NaAlH4 [No. 14] by HSE06 => ΔEf -0.15 eV per atom; vs measured: NaAlH4 (I41/a): formation enthalpy = -114 kJ/mol (298.15 K)
SrRh3Pt2 [No. 191] by r²SCAN => ΔEf -0.28 eV per atom
CsFeSiO4 [No. 173] by r2SCAN+U+rVV10 => ΔEf -2.42 eV per atom
Ca2ScAlO5 [No. 9] by r²SCAN => ΔEf -3.42 eV per atom
KAg3Te2 [P321] by r2SCAN+rVV10 => ΔEf -0.36 eV per atom
ordered Na0.5Li0.5YTe2 [No. 74] by r²SCAN => ΔEf -1.55 eV per atom
CsCuHfS3 [No. 63] by r²SCAN => ΔEf -1.49 eV per atom
BaAuIn [No. 62] by PBE => ΔEf -0.63 eV per atom
CdInAsS [No. 156] by r²SCAN => ΔEf -0.58 eV per atom
Na2BaTi2Si4O14 [Ima2] by r²SCAN => ΔEf -3.05 eV per atom
Zr4CdAl2 [No. 65] by r²SCAN => ΔEf -0.38 eV per atom
Fe4Mo3O13 [No. 1] by r2SCAN+U => ΔEf -1.67 eV per atom
CaNb2B6 [No. 191] by PBE => ΔEf -0.62 eV per atom
CsK4FeO4 [No. 82] by PBE => ΔEf -1.20 eV per atom
Si9H [R-3m] by PBE => ΔEf 0.01 eV per atom
CdVF4 [No. 14] by r2SCAN+U => ΔEf -2.73 eV per atom
CsTl4Br5 [No. 166] by PBE => ΔEf -1.02 eV per atom
Ge5Sb2Te5 [P3m1] by r2SCAN+D4 => ΔEf 0.02 eV per atom
Cr2Te3 [Ia-3] by r²SCAN => ΔEf -0.38 eV per atom
SrMn2SiAs [No. 123] by r²SCAN => ΔEf -0.68 eV per atom
K4Co3F12 [No. 12] by r2SCAN+U => ΔEf -2.64 eV per atom
boron carbide (B13C2) by r²SCAN => ΔEf -0.09 eV per atom
AgO [I41/a] by PBE => ΔEf -0.06 eV per atom; vs measured: Ag2O2 (P21/c): formation enthalpy = -5.8 kcal/mol, or -0.0629 eV/atom (298 K)
La2AgInSe3S2 [No. 36] by r2SCAN+rVV10 => ΔEf -1.55 eV per atom